Calculated properties

- IrPd2Ni3Si3 (Amm2): PET-OMat-S (machine-learned potential) bulk modulus 195 GPa
- monoclinic niobium zirconium titanium oxide (Nb2ZrTiO8) (Pm, No. 6): MACE-MPA-0 (machine-learned potential) bulk modulus 134 GPa
- orthorhombic zinc cadmium arsenide (Zn3CdAs8) (C222, No. 21): PBEsol bulk modulus 52 GPa
- orthorhombic intermetallic TiWTa4Al18 (Cmmm, No. 65): PBEsol bulk modulus 137 GPa
- HfZrCSi (Pmc21): MACE-MPA-0 (machine-learned potential) bulk modulus 156 GPa
- monoclinic In6C3Te2S (Cm, No. 8): MACE-MPA-0 (machine-learned potential) bulk modulus 33 GPa
- monoclinic SnGeSiN4 (P2_1/m, No. 11): PBEsol bulk modulus 176 GPa
- Al6VGaO12 (R3): SevenNet-l3i5 (machine-learned potential) bulk modulus 227 GPa
- monoclinic niobium vanadium oxide (NbVO5) (Cc, No. 9): MACE-MPA-0 (machine-learned potential) bulk modulus 95 GPa
- cubic manganese nickel aluminum silicide (MnNiAlSi) (F-43m, No. 216): MACE-MPA-0 (machine-learned potential) bulk modulus 143 GPa
- Mo2AsP (Pmn21): PBE bulk modulus 183 GPa
- orthorhombic intermetallic Ru11Pt (Pmm2, No. 25): MACE-MPA-0 (machine-learned potential) bulk modulus 346 GPa